Computed values

Ge3Bi2Se3Te3 (space group C2/m) / PBE / formation energy from the elements -0.11 eV atom⁻¹